Q: What does MS-B86bl give for a (11-20) film of HgZnS2 (about 8 Å thick (on the ordered crystal's own axes), with Te for the outermost S)?
A: The CBM depth below vacuum is 3.66 eV.

Q: What does HSE12+SOC give for a (010) film of PbO2 (about 15 Å thick)?
A: The CBM depth below vacuum is 7.52 eV.

Task: estimate the GAM result for a (1 1 0) slab of orthorhombic SnAg2Te3 [Cmc21, #36] (20.2 Å thick layer).
Answer: CBM depth below vacuum 4.38 eV

Task: estimate the DFT (PBEsol) result for the (100) surface of Mg2HgZnSe4 [I-42m] (8.9 Å film).
Answer: CBM depth below vacuum 4.48 eV

Q: What does SOGGA give for a (1 0 0) slab of orthorhombic GaIn4N5 [Imm2, #44] (5.2 Å thick layer)?
A: The CBM depth below vacuum is 4.47 eV.

Q: What does HSE12 give for a (1 0 0) slab of tetragonal Hg2AgBSe4 [I-4, #82] (8.6 Å thick layer)?
A: The CBM depth below vacuum is 3.89 eV.

Task: estimate the hybrid DFT (HSE06) result for a (001) film of VTi2HfO8 (ca. 10 Å thick, in the ordered crystal's own setting) (remark: doubtful).
Answer: CBM depth below vacuum 5.54 eV

Task: estimate the DFT (LDA) result for a (1 0 0) slab of tetragonal SnPb4SSe4 [I4/m, #87] (9.5 Å thick layer).
Answer: CBM depth below vacuum 4.06 eV

Measurements on In2O3 (Ia-3) find an electron affinity of 4.5 eV.
Q: What does TASK give for a (11-20) slab of rhombohedral In2O3 (11.0 Å thick layer)?
A: The CBM depth below vacuum is 4.77 eV.

Q: What does HISS give for the (10-10) surface of NaLi2LaP2 [P-3m1] (11.1 Å film)?
A: The CBM depth below vacuum is 3.02 eV.

Q: What does optB88-vdW give for a (010) film of OsTe2 (t ≈ 13 Å, outermost Te atoms replaced with Se)?
A: The CBM depth below vacuum is 4.77 eV.

Task: estimate the DFT (PBEsol) result for a (11-20) slab of hexagonal La2RbCsO4 [P-6m2, #187] (7.4 Å thick layer).
Answer: CBM depth below vacuum 0.89 eV